[DFT (r2SCAN)] HfZr4C4 (space group P41): mean atomic volume = 14.5 Å³/atom